Calculated properties

Y2InGa2N5 [I4mm] by r2SCAN -> lattice constant a 3.363 Å, lattice constant c 22.07 Å, density 6.678 g/cm³, mean distance to the nearest neighbour 2.092 Å
Sn3InN2 [P63/mmc], at 16 GPa by r2SCAN -> lattice constant a 3.157 Å, lattice constant c 22.01 Å, density 8.723 g/cm³, mean distance to the nearest neighbour 2.456 Å, mean distance from the Sn site to its first shell of neighbours 2.353 Å